Calculated properties

TaTiC (space group P21/m) by SevenNet-0 (machine-learned potential) (remark: without LO-TO splitting) → highest optical phonon frequency at Γ 658 1/cm